DFT results

* trigonal Bi2H2STe (space group P-3m1): HSE (remark: doubtful: it includes the strain energy of another functional's geometry) formation energy 0.20 eV atom⁻¹
* MgZn5SeTe5 (space group P3m1): HSE calculated smallest direct gap 2.255 eV, direction-averaged hole mass mh (harmonic mean) 0.301 mₑ
* monoclinic C6H4Te4 (space group P21/c): r2SCAN+D3(BJ) volume per atom 18.3 Å³/atom
* Mg2Al2Se3Te2 (space group P-3m1): rev-vdW-DF2 formation energy -0.90 eV atom⁻¹
* triclinic CuLiMgSSnTe3 (space group P1): HSE volume per atom 28.5 Å³/atom
* monoclinic Mo2Te6V (space group C2/m): TM (remark: doubtful: it includes the strain energy of another functional's geometry) formation energy -0.30 eV atom⁻¹
* tetragonal Al2CoTi (space group P4/mmm): GGA-PBEsol Debye temperature (elastic) 593.2 K
* tetragonal IrPtSi2Sr2 (space group P-4m2): GGA-PBEsol density of states within about 0.2 eV of the Fermi energy 0.328 states/eV per atom